First-principles data

## rock-salt PbS, (001)-oriented surface, thickness t = 17.7 Å
DFT (PBE) results
valence band maximum below the vacuum level: 4.47 eV
experiment: PbS (Fm-3m): ionisation energy = 5 eV (photoemission threshold)

## rock-salt YAs (Fm-3m), P substituting for As, 1 in 16
DFT (r2SCAN) results
lattice parameter a: 5.816 Å
average distance from the impurity site to the 6 nearest atoms: 2.878 Å
volumetric strain based on volume per atom: -0.451 %